{"compound": "TiN", "space_group": "Fm-3m", "system": "in compression along [110], other stresses relaxed", "method": "r2SCAN", "length of the most stretched Ti–N bond at 0% compressive strain [angstrom]": 2.116, "length of the most stretched Ti–N bond at 0.8% compressive strain [angstrom]": 2.118, "length of the most stretched Ti–N bond at 2% compressive strain [angstrom]": 2.121, "length of the most stretched Ti–N bond at 4% compressive strain [angstrom]": 2.126, "length of the most stretched Ti–N bond at 6% compressive strain [angstrom]": 2.131, "length of the most stretched Ti–N bond at 8% compressive strain [angstrom]": 2.135}